DFT results

We ran scalar-relativistic r2SCAN on the isolated neutral Co–Rb diatomic system (lowest electronic state found) and found that its energy of the next electron configuration found above the lowest (0.3 Å apart) is 0.91 eV, its energy of the next electron configuration found above the lowest (0.4 Å apart) is 0.55 eV, its energy of the next electron configuration found above the lowest (0.45 Å apart) is 0.93 eV, its energy of the next electron configuration found above the lowest (0.5 Å apart) is 0.48 eV, its energy of the next electron configuration found above the lowest (0.6 Å apart) is 0.49 eV and its energy of the next electron configuration found above the lowest (1.5 Å apart) is 0.62 eV. We ran scalar-relativistic r2SCAN on an isolated pair of neutral Rb and La atoms (lowest electronic state found) and found that its energy of the next electron configuration found above the lowest (3 Å apart) is 0.12 eV and its energy of the next electron configuration found above the lowest (3.25 Å apart) is 0.19 eV. We ran scalar-relativistic r2SCAN on the isolated neutral Sr–Pt diatomic system (lowest electronic state found) and found that its energy of the next electron configuration found above the lowest (0.8 Å apart) is 0.30 eV and its energy of the next electron configuration found above the lowest (0.9 Å apart) is 0.88 eV. We ran scalar-relativistic r2SCAN on the isolated neutral Pd–Hf diatomic system (lowest electronic state found) and found that its energy of the next electron configuration found above the lowest (0.4 Å apart) is 0.43 eV, its energy of the next electron configuration found above the lowest (0.45 Å apart) is 0.03 eV, its energy of the next electron configuration found above the lowest (0.5 Å apart) is 0.36 eV, its energy of the next electron configuration found above the lowest (0.6 Å apart) is 0.14 eV, its energy of the next electron configuration found above the lowest (0.7 Å apart) is 0.67 eV and its energy of the next electron configuration found above the lowest (0.8 Å apart) is 0.27 eV. We ran scalar-relativistic r2SCAN on the isolated neutral K–Zn diatomic system (lowest electronic state found) and found that its energy of the next electron configuration found above the lowest (2.6 Å apart) is 0.25 eV, its energy of the next electron configuration found above the lowest (2.8 Å apart) is 0.42 eV, its energy of the next electron configuration found above the lowest (3 Å apart) is 0.57 eV and its energy of the next electron configuration found above the lowest (3.25 Å apart) is 0.73 eV. We ran scalar-relativistic r2SCAN on the isolated neutral Ag–Sn diatomic system (lowest electronic state found) and found that its energy of the next electron configuration found above the lowest (1.2 Å apart) is 0.54 eV, its energy of the next electron configuration found above the lowest (1.4 Å apart) is 0.84 eV, its energy of the next electron configuration found above the lowest (1.5 Å apart) is 0.41 eV, its energy of the next electron configuration found above the lowest (1.6 Å apart) is 0.10 eV, its energy of the next electron configuration found above the lowest (1.8 Å apart) is 0.29 eV and its energy of the next electron configuration found above the lowest (2 Å apart) is 0.52 eV. When the isolated neutral Ti–Sr diatomic system (lowest electronic state found) is calculated with scalar-relativistic r2SCAN, the energy of the next electron configuration found above the lowest (0.25 Å apart) is 0.15 eV, the energy of the next electron configuration found above the lowest (0.3 Å apart) is 0.43 eV, the energy of the next electron configuration found above the lowest (0.35 Å apart) is 0.06 eV, the energy of the next electron configuration found above the lowest (0.4 Å apart) is 0.14 eV, the energy of the next electron configuration found above the lowest (0.45 Å apart) is 0.34 eV and the energy of the next electron configuration found above the lowest (0.5 Å apart) is 0.74 eV. When the isolated neutral Mg–Cs diatomic system (lowest electronic state found) is calculated with scalar-relativistic r2SCAN, the energy of the next electron configuration found above the lowest (0.6 Å apart) is 0.93 eV, the energy of the next electron configuration found above the lowest (0.7 Å apart) is 0.33 eV, the energy of the next electron configuration found above the lowest (0.8 Å apart) is 0.08 eV, the energy of the next electron configuration found above the lowest (0.9 Å apart) is 0.03 eV, the energy of the next electron configuration found above the lowest (1 Å apart) is 0.03 eV and the energy of the next electron configuration found above the lowest (1.1 Å apart) is 0.02 eV.